{"formula": "SmDyNBrCl2", "sg": "C2/m, #12", "xc": "HSE06", "remark": "4f levels left out", "calculated lowest direct bandgap [eV]": 3.83}